When a neutral Mg atom interacting with a neutral Nb atom in vacuum (lowest state found, impact parameter b = 0, vs. E<sub>cm</sub>) is calculated with scalar-relativistic MP2 (remark: not checked against measurements; less sure, as one determinant describes the pair poorly), the r<sub>min</sub> at 300 eV is 0.719 angstrom.
We ran transition-state theory on r2SCAN+rVV10 on the reaction [CH3O3S]* + MoO2Cl2 → Cl* + [CH3O3S]MoO2Cl at a full inhibitor layer of methanesulfonic acid (bound by MeSO3H + OH* → CH3SO3* + H2O; 3.6 per nm²) on amorphous Al<sub>2</sub>O<sub>3</sub> surface with an OH density of 7.2 nm⁻² (A = 1.11 nm², P = 10 Pa) (remark: not checked against measurements; from a constrained structure, not a true saddle; one patch of a glass that a learned potential made; the slab has a lower form; the true top may be higher; with estimated vibrations) and found that its base-10 logarithm of the per-site net rate in s⁻¹ at 250 °C, assuming no competing reactions is -3.9, its base-10 logarithm of the per-site net rate in s⁻¹ at 400 °C, assuming no competing reactions is -2.4 and its base-10 logarithm of the per-site net rate in s⁻¹ at 550 °C, assuming no competing reactions is -1.8.
We ran r2SCAN + Boltzmann transport (3- and 4-phonon and isotope scattering) on zinc-blende GaSb (F-43m) (remark: only informally compared with measurements) and found that its κ<sub>lat</sub>(200 K) is 59.3 W/mK, its κ<sub>lat</sub>(300 K) is 36.3 W/mK, its κ<sub>lat</sub>(400 K) is 25.4 W/mK and its κ<sub>lat</sub>(600 K) is 15.2 W/mK. Measurements on it find a thermal conductivity of 0.33 W/(cm K) (cubic, 300 K).
We ran HSE06 hybrid DFT on an N dangling bond (backed by two Si) near the interface of Si3N4 on Si(001) (0.1 Å into the amorphous Si3N4 from interface 1, total charge 0, reaction: N-H → bare N + H in a nearby bond) (remark: one path at one site in one model; not checked against measurements) and found that its E<sub>a</sub> (forward) is 2.48 eV, its backward barrier is 0.76 eV and its total-energy change from initial to final state is 1.72 eV.
When the aqueous conversion of [Co(CH2N5)(H2O)5]⁺ (octahedral, quartet, ligand bound by 1 ring N) to [Co(CH2N5)(H2O)4]⁺ (trigonal bipyramidal, quartet, ligand bound by 1 ring N) (balanced by liquid water; ligand, in any protonation state: 5-aminotetrazolate) is calculated with r2SCAN-D4/SMD//B3LYP-D4 with no outer waters (remark: not checked against measurements), the change in standard Gibbs free energy at 25 °C is 21.3 kJ/mol.
When an O atom (neighbours Ga at 1.82 Å (which has 4 O), Zn at 1.97 Å (3 O), Zn at 2.02 Å (5 O); 2.73 Å from the defect) at an O vacancy holding one H (charge +1; as H on metal; the missing O was bonded to 1 In, 1 Ga and 1 Zn; nearest metals In at 1.7 Å, Ga at 2.1 Å, Zn at 2.2 Å, Zn at 2.8 Å and Ga at 3.0 Å) in amorphous InGaZnO4 (cooled at 3 K/ps) is calculated with HSE06 ΔSCF on r2SCAN geometries (remark: not checked against measurements; a learned potential made the glass; without the cell's charged background, about 0.2 eV higher per unit of positive charge), the core-electron binding energy shift ΔCEBE of O 1s from the O mean in the defect-free film is -0.23 eV.
We ran ωB97X-D3(BJ) on gaseous PtCl2 (name: platinum dichloride) and found that its net Hirshfeld charge on the Pt atom is 0.28 e, its Hirshfeld charge q(Cl) per atom is -0.14 e, its Hirshfeld spin population on the Pt atom is 1.29 and its Hirshfeld N<sub>α</sub> − N<sub>β</sub> for each Cl atom is 0.35.
When an iron substitutional on titanium (FeTi) in rutile (TiO<sub>2</sub>) (charge 0, spin 2, about D2h symmetry, nucleus: O with 1 Fe at 1.87 Å and 2 Ti at 1.94 to 2.07 Å, 1.87 Å from the atom with the most spin, mean of 4 alike) is calculated with HSE06 hybrid DFT, the principal component of A(¹⁷O) with the smallest absolute value is 1.71 MHz, the oxygen-17 hyperfine interaction tensor eigenvalue with the middle absolute value is -6.13 MHz, the largest-magnitude principal value of the ¹⁷O hyperfine tensor is -10.6 MHz and the core contribution to the ¹⁷O Fermi contact term is 1.10 MHz.
We ran transition-state theory on r2SCAN+rVV10 on H2O adsorbed on a full inhibitor layer of trichloro(propyl)silane (bound by Si(nPr)Cl3 + H* → SiC3H7Cl2* + HCl; 2.5 per nm²) on amorphous HfO<sub>2</sub> surface with an OH density of 6.7 nm⁻² (1.19 nm² periodic slab model) (remark: this method missed its lab check on layers' densities and losses; one patch of a glass that a learned potential made) and found that its activation energy for molecular desorption from the Arrhenius equation at 250 °C is 0.71 eV, its log10 of the prefactor of molecular desorption in s⁻¹ at 250 °C is 15.9, its log10 of the rate coefficient for molecular desorption in s⁻¹ at 150 °C is 7.4, its log10 of the rate coefficient for molecular desorption in s⁻¹ at 250 °C is 9.1, its log10 of the rate coefficient for molecular desorption in s⁻¹ at 350 °C is 10.2 and its log10 of the rate coefficient for molecular desorption in s⁻¹ at 450 °C is 10.9.
We ran r2SCAN meta-GGA on a near-interface V_O at the 4H-SiC(11-20)/SiO<sub>2</sub> interface (3.0 Å into the amorphous SiO2 from interface 2, at a site bonded to 2 Si, Fermi level at the VBM of 4H-SiC, against O2 molecules) (remark: one site in one model; not checked against measurements) and found that its E^f (q = +2) is 6.48 eV, its E^f (q = +1) is 6.62 eV and its E^f (q = 0) is 5.84 eV.
We ran r2SCAN+rVV10 on the reaction Ru(dmbd)(CO)3 → Ru(dmbd)(CO)2* + CO* (dissociative adsorption; dmbd = 2,3-dimethylbutadiene) on Pt(111), with a quarter layer of O in fcc hollows (2×2) (1.07 nm² cell) (remark: not checked against measurements; its electronic state is in doubt) and found that its reaction energy at the most stable site found, from separated reactants to product is -3.17 eV.
When the reaction ZrI2* + H* → ZrI* + HI* on Si-terminated ZrSi2(021) (axes c < a < b) is calculated with rev-vdW-DF2 (remark: this method puts whole depositions too far uphill), the reaction energy with each species adsorbed separately is 2.03 eV.